Computed values

| formula | symmetry | system | theory | result |
|---|---|---|---|---|
| trigonal In$_2$Ga$_3$AlN$_6$ | P3m1, #156 | Al-site Cd ($\mathrm{Cd_{Al}}$), sublattice concentration 1/4 | GGA-PBE | lattice constant a 3.340 Å; lattice constant c 16.40 Å; mean distance from the doped site to its 4 nearest neighbours 2.227 Å; change in volume per atom 1.821 % |
| D023 ZrAl3 | I4/mmm | - | DFT-LDA | density of states within about 0.2 eV of the Fermi level 0.269 states/eV per atom |